{"compound": "Ca5TeSe4", "space_group": "I4/m", "system": "at 600 K", "method": "r2SCAN+rVV10", "frequency below which heat is carried in 100 nm grains (50%) [cm-1]": 76, "frequency below which heat is carried in 100 nm grains (90%) [cm-1]": 126}
{"compound": "Nb2Co2GaSb", "space_group": "I-42d", "system": "at 300 K", "method": "r2SCAN", "frequency below which heat is carried in 100 nm grains (50%) [cm-1]": 117, "frequency below which heat is carried in 100 nm grains (90%) [cm-1]": 196}
{"compound": "Mo2Te3Se", "space_group": "P-6m2", "system": "at 300 K", "method": "r2SCAN+rVV10", "frequency below which heat is carried in 100 nm grains (50%) [cm-1]": 70, "frequency below which heat is carried in 100 nm grains (90%) [cm-1]": 119}
{"compound": "LiTbO2", "space_group": "Pnma", "system": "at 300 K", "method": "r2SCAN", "frequency below which heat is carried in 100 nm grains (50%) [cm-1]": 80, "frequency below which heat is carried in 100 nm grains (90%) [cm-1]": 224}
{"compound": "Cu2BeGeTe4", "space_group": "I-4", "system": "at 300 K", "method": "r2SCAN+rVV10", "frequency below which heat is carried in 100 nm grains (50%) [cm-1]": 52, "frequency below which heat is carried in 100 nm grains (90%) [cm-1]": 97}
{"compound": "Mg3ZnTe4", "space_group": "P-43m", "system": "at 300 K", "method": "r2SCAN+rVV10", "frequency below which heat is carried in 100 nm grains (50%) [cm-1]": 50, "frequency below which heat is carried in 100 nm grains (90%) [cm-1]": 91}
{"compound": "Cd2OTe", "space_group": "I-42d", "system": "at 300 K", "method": "r2SCAN", "frequency below which heat is carried in 100 nm grains (50%) [cm-1]": 35, "frequency below which heat is carried in 100 nm grains (90%) [cm-1]": 101}
{"compound": "BiMgVO5", "space_group": "P21/c", "system": "at 300 K", "method": "r2SCAN", "frequency below which heat is carried in 100 nm grains (50%) [cm-1]": 49, "frequency below which heat is carried in 100 nm grains (90%) [cm-1]": 240}
{"compound": "AgPd2(PO4)2", "space_group": "Fddd", "system": "at 600 K", "method": "r2SCAN", "frequency below which heat is carried in 100 nm grains (50%) [cm-1]": 60, "frequency below which heat is carried in 100 nm grains (90%) [cm-1]": 195}
{"compound": "β-FeSe", "space_group": "P4/nmm", "system": "at 300 K", "method": "r2SCAN+rVV10", "frequency below which heat is carried in 100 nm grains (50%) [cm-1]": 58, "frequency below which heat is carried in 100 nm grains (90%) [cm-1]": 197}
{"compound": "ilmenite KSbO3", "system": "at 600 K", "method": "r2SCAN", "frequency below which heat is carried in 100 nm grains (50%) [cm-1]": 72, "frequency below which heat is carried in 100 nm grains (90%) [cm-1]": 284}
{"compound": "BaNi(PO4)2", "space_group": "P-3", "system": "at 600 K", "method": "r2SCAN+U", "frequency below which heat is carried in 100 nm grains (50%) [cm-1]": 98, "frequency below which heat is carried in 100 nm grains (90%) [cm-1]": 427}
{"compound": "LiNdGeO4", "space_group": "Pbcn", "system": "at 600 K", "method": "r2SCAN", "frequency below which heat is carried in 100 nm grains (50%) [cm-1]": 70, "frequency below which heat is carried in 100 nm grains (90%) [cm-1]": 227}
{"compound": "Cd4TeS3", "space_group": "R3m", "system": "at 300 K", "method": "r2SCAN+rVV10", "frequency below which heat is carried in 100 nm grains (50%) [cm-1]": 46, "frequency below which heat is carried in 100 nm grains (90%) [cm-1]": 103}
{"compound": "BaAlSi4O3N5", "space_group": "Cmc21", "system": "at 300 K", "method": "r2SCAN", "frequency below which heat is carried in 100 nm grains (50%) [cm-1]": 270, "frequency below which heat is carried in 100 nm grains (90%) [cm-1]": 589}
{"compound": "Zn2Ge3O8", "space_group": "P4332", "system": "at 300 K", "method": "r2SCAN", "frequency below which heat is carried in 100 nm grains (50%) [cm-1]": 66, "frequency below which heat is carried in 100 nm grains (90%) [cm-1]": 155}